gaseous BH2(OH), name: hydroxyborane; B2GP-PLYP-D3(BJ)//ωB97X-D3(BJ) (remark: not checked against measurements); vertical ionisation energy (VIE): 11.96 eV; adiabatic ionization energy (AIE): 10.95 eV
a-Si3N4 surface bearing 4.3 NH2 groups and 4.3 NH groups per nm², HfCl4 adsorbed on a full inhibitor layer of 1,2,4-triazole (bound by triazole + NH2* → C2H2N3* + NH3; 3.4 per nm²), supercell area of 1.16 nm²; r2SCAN+rVV10 (remark: not checked against measurements; one patch of a glass that a learned potential made; the slab has a lower form); molecular adsorption energy, E(surface + molecule) − E(surface) − E(molecule): -1.63 eV
ordered Hf0.5Zr0.5O2 (space group P-1, #2), chromium on the hafnium site (CrHf), chemically ordered alloy; G₀W₀@r2SCAN + r2SCAN relaxation energies (remark: less sure for a partly filled d or f shell; the host's gap may be too narrow; not converged with the cell's size; not checked against measurements); (+2/+1) charge transition level above the VBM: 0.89 eV
SrRuO3(001)/wz-Al0.67Sc0.33N(0001)/SrRuO3(001) heterostructure in short circuit with SrO electrode termination at both interfaces, 8 cation planes thick, ordered alloy with zigzag chains of the rarer cation, cubic perovskite SrRuO3 strained to fit the film, abrupt single-domain model, polarity named as it started, planes counted from the interface that the polarization points away from; r2SCAN+rVV10 (remark: not checked against measurements; the electrode is strained by up to 6.2%; the film didn't stay uniform, so its phase and any polarization are only the starting ones; an electrode reconstructed); average atoms-in-molecules (AIM) charge per cation in cation layer 1: 2.22 e; average atoms-in-molecules (AIM) charge per cation in cation layer 2: 2.23 e; average atoms-in-molecules (AIM) charge per cation in cation layer 3: 2.23 e; average atoms-in-molecules (AIM) charge per cation in cation layer 4: 2.23 e; average atoms-in-molecules (AIM) charge per cation in cation layer 5: 2.23 e; average atoms-in-molecules (AIM) charge per cation in cation layer 6: 2.23 e
bare W(110), bis(acetylacetonato)dioxomolybdenum adsorbed, 1.48 nm² cell; transition-state theory on optB88-vdW//r2SCAN+rVV10 (remark: not checked against measurements; the adsorbed molecule has a nearly broken bond); Arrhenius E_des for intact molecular desorption at 250 °C: 5.27 eV; log10[k_des,mol (s⁻¹)] at 150 °C: -41.0; log10[k_des,mol (s⁻¹)] at 250 °C: -28.9; log10[k_des,mol (s⁻¹)] at 350 °C: -20.8; log10[k_des,mol (s⁻¹)] at 450 °C: -15.0
aqueous-phase attack of the H2PO4⁻ ion that cleaves the Si–N bond of Si(NH2)3-NHSiH3 (a cluster representing silicon nitride), 3 additional explicit water molecules, 1 M etchant, associative mechanism; ωB97M-V/SMD//B3LYP-D4 (remark: this method missed its lab check; the change with temperature is unreliable; probably overstates the barrier, as another protonated group would leave first; ωB97M-V's Si-N barriers are far below those from measured etch rates); Gibbs free energy barrier at 80 °C (largest rise from the reactants or any preceding minimum, including off-path minima): 45.1 kJ mol⁻¹; common logarithm of the transition-state theory (TST) rate per bond per second in 1 molar etchant at 80 °C: 6.2; Gibbs free energy barrier at 160 °C (largest rise from the reactants or any preceding minimum, including off-path minima): 57.5 kJ mol⁻¹; common logarithm of the transition-state theory (TST) rate per bond per second in 1 molar etchant at 160 °C: 6.0
an N vacancy near the interface of pseudomorphic Al0.25Ga0.75N on GaN(0001), 0.9 Å into the GaN from interface 2, the N face, (000-1), of GaN against Al0.25Ga0.75N, at a site bonded to 1 Al + 3 Ga; HSE06 hybrid DFT (remark: one site in one model); net spin magnetic moment in charge state 0: 1 μB; minimum Ga–Ga distance across the vacancy (q = 0): 2.89 Å; largest Hirshfeld atomic magnetic moment, on Ga, in charge state 0: 0.20 μB
the aqueous cleavage of the Si-O bond of Si(CH3)-O at a corner of the cage Si4O6, whose other corners bear H (a cluster model of a low-k organosilicate) by HF, 3 further explicit waters, etchant at 1 mol/L, associative path; ωB97M-V/SMD//B3LYP-D4 (remark: this method missed its lab check); G(reactant complex) − G(separated reactants) at 25 °C: 34.5 kJ mol⁻¹; first transition-state free energy with respect to infinitely separated reactants (silicon–fluorine bond formation and hydrogen transfer, 25 °C): 58.6 kJ mol⁻¹; relative Gibbs energy of the intermediate adduct (25 °C, separated reactants taken as zero): 54.8 kJ mol⁻¹; ΔG of the product complex vs. separated reactants (25 °C): -46.5 kJ mol⁻¹